Simulation summary

Ba4CaAg (#123), (110) surface, 5.8 Å thin film by HSE06 -> theoretical bandgap 0.00 eV
Cs2SrSn2Se4 (#12) by PBEsol+D3(BJ) -> theoretical bandgap 0.77 eV
Mg3Y4Bi (#166), (11-20) surface, 8.0 Å thin film by HSE06 -> theoretical bandgap 0.00 eV
YCo2Si2 (I4/mmm), (100) surface, 5.7 Å film by PBEsol -> theoretical bandgap 0.00 eV
Fe2Pt3Cu (#123) by GAM -> theoretical bandgap 0.00 eV
V3Cr2Ru (#123), (110) surface, 6.2 Å thin film by HSE06 -> theoretical bandgap 0.00 eV
Ag3In (#194), (10-10) surface, 10.2 Å thin film by r2SCAN+D3(BJ)+SOC -> theoretical bandgap 0.00 eV
Ti4SnBiN2 (#187), (11-20) surface, 6.4 Å thin film by HSE06 -> theoretical bandgap 0.00 eV
CuSn4 (P4/nbm) by LDA -> theoretical bandgap 0.00 eV
Cs2NiH4 (#139) by PBEsol -> theoretical bandgap 1.19 eV
ZrNb2Mo2, film, in (001) orientation,, ca. 9 Å thick, in the ordered crystal's own setting by HSEsol -> theoretical bandgap 0.00 eV
Cu2GaBSe4 (Ama2) by PBEsol -> theoretical bandgap 0.00 eV